Simulation summary

| Compound | Case | Method | Remark | Reaction energy (electronic) [eV] | Thermodynamic driving force as ΔG of reaction at 200 °C, each gas at 1 bar [eV] | Thermodynamic driving force as ΔG of reaction at 300 °C, each gas at 1 bar [eV] | Thermodynamic driving force as ΔG of reaction at 400 °C, each gas at 1 bar [eV] |
|---|---|---|---|---|---|---|---|
| reaction Rh(CH2CHCHCH2)Cp(g) + 5/11 (CH3)3CNH2(g) → Rh(s) + 57/22 CH2CHCHCH2(g) + 5/11 HCN(g) | - | optB88-vdW//rev-vdW-DF2 | this method missed its lab check, putting depositions too far uphill | 1.51 | -0.11 | -0.42 | -0.72 |
| reaction 2 Rh(CH2CHCH2)3(g) + 9 AlH3(N(CH3)3)(g) → Rh2Al9(s) + 9 N(CH3)3(g) + 9 C2H4(g) + 21/2 H2(g) | - | optB88-vdW//rev-vdW-DF2 | this method missed its lab check, putting depositions too far uphill | -3.61 | -15.15 | -17.46 | -19.76 |
| the reaction Sc(N(CH3)2)3(g) + 3 Al(C2H5)3(g) → Al3Sc(s) + 3 CH3NCH2(g) + 9 C2H4(g) + 6 H2(g) | - | optB88-vdW//rev-vdW-DF2 | this method missed its lab check, putting depositions too far uphill | 10.91 | 0.55 | -1.25 | -3.04 |
| the reaction MoCl4(g) + 2 CH3CH(CH3)OH(g) → Mo(s) + 2 CH3C(CH3)O(g) + 4 HCl(g) | - | RPBE//rev-vdW-DF2 | this method missed its lab check, putting depositions too far uphill | 1.87 | -0.59 | -1.00 | -1.42 |
| the reaction 5 PtSi(s) + Pt(acac)2(g) → 3 Pt2Si(s) + 2 SiO2(s) + 13/2 C(s) + 7/2 CH4(g) | acac: acetylacetonate | r²SCAN+rVV10//rev-vdW-DF2 | this method missed its lab check, putting depositions too far uphill | -14.50 | -15.54 | -15.71 | -15.87 |
| reaction 2 Ru(acac)2(CO)2(g) + 8 H2(g) + 3 SiH4(g) → Ru2Si3(s) + 10 C2H4(g) + 4 CO(g) + 8 H2O(g) | acac: acetylacetonate | RPBE//rev-vdW-DF2 | this method missed its lab check, putting depositions too far uphill | -0.78 | -7.22 | -8.81 | -10.35 |
| reaction Ni(acac)2(g) + 2/3 Si3H8(g) → NiSi2(s) + 2 CH3C(O)CHCCH2(g) + 5/3 H2(g) + 2 H2O(g) | acac: acetylacetonate | optB88-vdW//rev-vdW-DF2 | this method missed its lab check, putting depositions too far uphill | 2.27 | -0.79 | -1.39 | -1.98 |
| the reaction Pt(MeCp)(CH3)3(g) + SiH2I2(g) → PtSi(s) + cyclo[C(CH2)CHCHCHCH](g) + 3/2 C2H4(g) + 2 H2(g) + 2 HI(g) | - | RPBE//rev-vdW-DF2 | this method missed its lab check, putting depositions too far uphill | 1.27 | -1.98 | -2.54 | -3.10 |
| the reaction Ni(dmap)2(g) + H2(g) → Ni(s) + 2 CH3CHCHN(CH3)CH3(g) + 2 H2O(g) | dmap: 1-dimethylamino-2-propoxide | rev-vdW-DF2 | this method missed its lab check, putting depositions too far uphill | 0.17 | -1.96 | -2.40 | -2.83 |
| the reaction 19/6 NiAl(s) + NiCl2(g) → 5/6 Ni5Al3(s) + 2/3 AlCl3(s) | - | rev-vdW-DF2 | this method missed its lab check, putting depositions too far uphill | -3.90 | -2.82 | -2.61 | -2.40 |
| reaction PtSi(s) + Pt(CH3)3Cp(g) → Pt2Si(s) + 9/2 C(s) + 7/2 CH4(g) | - | RPBE//rev-vdW-DF2 | this method missed its lab check, putting depositions too far uphill | -5.15 | -6.45 | -6.69 | -6.92 |
| reaction 2 Ir(CH2CHCH2)(CO)3(g) + 11 AlH3(N(CH3)3)(g) → Ir2Al9(s) + 2 AlH2(CH2CHCH2)(g) + 11 N(CH3)3(g) + 6 CO(g) + 29/2 H2(g) | - | rev-vdW-DF2 | this method missed its lab check, putting depositions too far uphill | -0.21 | -13.54 | -16.09 | -18.65 |
| reaction 49/6 NiAl(s) + Ni(acac)2(g) → 11/6 Ni5Al3(s) + 4/3 Al2O3(s) + 13/2 C(s) + 7/2 CH4(g) | acac: acetylacetonate | RPBE//rev-vdW-DF2 | this method missed its lab check, putting depositions too far uphill | -11.12 | -12.04 | -12.17 | -12.30 |
| reaction 7 AlH3(N(CH3)3)(g) + TiBr4(g) → Al3Ti(s) + 4 AlH2Br(g) + 7 N(CH3)3(g) + 13/2 H2(g) | - | r²SCAN+rVV10//rev-vdW-DF2 | this method missed its lab check, putting depositions too far uphill | 3.24 | -3.30 | -4.53 | -5.77 |
| the reaction MoF6(g) + 7/6 Si3H8(g) → MoSi2(s) + 3/2 SiF4(g) + 14/3 H2(g) | - | RPBE//rev-vdW-DF2 | this method missed its lab check, putting depositions too far uphill | -7.44 | -9.38 | -9.74 | -10.11 |
| the reaction 3 CoSi(s) + CoH(PF3)4(g) → 4 CoP(s) + 3 SiF4(g) + 1/2 H2(g) | - | rev-vdW-DF2 | this method missed its lab check, putting depositions too far uphill | -9.28 | -10.98 | -11.29 | -11.61 |